Computed values

When As substituting for Sb in Hf5Ga2Sb (space group Fmmm) (1 in 4) is calculated with r2SCAN, the DOS within ~0.4 eV of E<sub>F</sub> is 0.914 states/eV per atom.
When SrLaTeSe (space group R3m) is calculated with r2SCAN, the DOS within ~0.4 eV of E<sub>F</sub> is 0.476 states/eV per atom.
When a neutral aluminum antisite on the lanthanum site in La<sub>2</sub>Cu<sub>3</sub>ZnAl<sub>4</sub> (space group No. 115) (supercell size: 30 atoms) is calculated with r2SCAN, the DOS within ~0.4 eV of E<sub>F</sub> is 0.449 states/eV per atom.
When substitutional arsenic on the tin site in ordered CaPd<sub>2</sub>Sn<sub>0.5</sub>Si<sub>1.5</sub> (space group No. 115) (site fraction 1/4) is calculated with HSE06, the DOS within ~0.4 eV of E<sub>F</sub> is 0.384 states/eV per atom.
When Cu substituting for Ni in Ra2IrNiO6 (space group Fm-3m) (1 in 4) is calculated with PBEsol (remark: doubtful: the moment doesn't fit the electron count, so bands are partly filled on this k-mesh), the DOS within ~0.4 eV of E<sub>F</sub> is 0.530 states/eV per atom, the near-E<sub>F</sub> spin polarization is 4.49 %, the total spin moment m<sub>s</sub> of the cell is 17.33 Bohr magnetons and the largest single-site spin moment (m<sub>max</sub>) is 1.608 Bohr magnetons.
We ran r2SCAN on TiRuSi (space group Pnma) and found that its DOS within ~0.4 eV of E<sub>F</sub> is 0.441 states/eV per atom.
When Mn<sub>3</sub>FeCo<sub>2</sub>Ni<sub>10</sub> (space group No. 69) is calculated with r2SCAN, the DOS within ~0.4 eV of E<sub>F</sub> is 0.608 states/eV per atom, the near-E<sub>F</sub> spin polarization is -47.25 % and the largest single-site spin moment (m<sub>max</sub>) is 3.613 Bohr magnetons.
We ran r2SCAN on MgFe<sub>2</sub> (space group No. 227) and found that its DOS within ~0.4 eV of E<sub>F</sub> is 0.769 states/eV per atom, its near-E<sub>F</sub> spin polarization is -53.82 % and its largest single-site spin moment (m<sub>max</sub>) is 2.746 Bohr magnetons.
We ran optB88-vdW on a neutral Ti-on-Hf antisite (site 2 of 3) in Hf5TiC2N4 (space group P-3m1) (36-atom cell) and found that its DOS within ~0.4 eV of E<sub>F</sub> is 0.284 states/eV per atom.
We ran PBEsol on substitutional carbon on the phosphorus site in Ba<sub>5</sub>Bi<sub>2</sub>P (space group No. 2) (site fraction 1/4) and found that its DOS within ~0.4 eV of E<sub>F</sub> is 0.574 states/eV per atom.
When a neutral copper vacancy (site 3 of 4) in PdAgCu<sub>4</sub>Sn<sub>2</sub> (space group No. 6) (supercell size: 32 atoms) is calculated with PBEsol, the DOS within ~0.4 eV of E<sub>F</sub> is 0.324 states/eV per atom.
We ran vdW-DF-cx on substitutional cadmium on the gold site (site 3 of 4) in Au<sub>4</sub>In<sub>3</sub>Sb<sub>3</sub> (space group No. 156) (25% Cd doping) and found that its DOS within ~0.4 eV of E<sub>F</sub> is 0.421 states/eV per atom.